Simulation summary

## Er2W3O12 (Ia-3d)
PBE0 results
remark: 4f levels left out
calculated minimum direct band gap: 7.04 eV

## BaRuO4 (Pnma)
HSE06 results
calculated minimum direct band gap: 2.47 eV

## calcite-type aluminium orthoborate
PBE0 results
calculated minimum direct band gap: 8.87 eV
theoretical density: 3.61 g cm⁻³
signed distance to the hull of all other phases (positive above): 24 meV/atom

## LiSi2BN4 (Pmn2_1)
HSE06 results
calculated minimum direct band gap: 6.04 eV

## InC3Te (P-6m2)
HSE06 results
calculated minimum direct band gap: 0.11 eV

## GST-124 (Pnma)
HSE06 results
calculated minimum direct band gap: 0.26 eV

## Ge2TeSe (R3m)
HSE06 results
calculated minimum direct band gap: 0.98 eV
theoretical density: 5.71 g cm⁻³
signed distance to the hull of all other phases (positive above): 64 meV/atom

## K6MgCl8 (P6_3/mmc)
r2SCAN results
calculated minimum direct band gap: 5.58 eV

## LiFe2CrRh2O8 (P4_32_12)
r2SCAN+U results
calculated minimum direct band gap: 1.21 eV
bandgap calculated with spin–orbit coupling (SOC): 1.15 eV

## Rb2Zn5Sb4 (Cmcm)
HSE06 results
calculated minimum direct band gap: 0.60 eV
bandgap calculated with spin–orbit coupling (SOC): 0.00 eV
theoretical density: 5.47 g cm⁻³
signed distance to the hull of all other phases (positive above): -9 meV/atom

## CaSn4Te5 (P4/nmm)
HSE06 results
calculated minimum direct band gap: 0.49 eV

## Ag2CdSiTe4 (I-42m)
HSE06 results
calculated minimum direct band gap: 1.11 eV